Computed values

Crystal & Space group & Functional & Remark & Result \\
\hline
tetragonal NaLaTi$_{2}$O$_{6}$ (sodium lanthanum titanate) & P4/mmm, #123 & optB88-vdW & doubtful & hole effective mass (harmonic mean over directions) 1.287 m₀ \\
orthorhombic Fe$_{2}$MnPd$_{3}$Ni$_{2}$ & Amm2, #38 & DFT (PBEsol) & not the ground state & calculated band-gap energy 0.00 eV \\